Calculated properties

| formula | symmetry | functional | average DOS within approximately ±0.4 eV of the Fermi level [states/eV per atom] |
|---|---|---|---|
| YAuAl | Pnma | HSE06 | 0.385 |